Calculated properties

ScZrBi [I4/mmm] was studied in r²SCAN+rVV10, where its shear elastic modulus equals 36.1 GPa and its Young's modulus (Y) equals 94.6 GPa.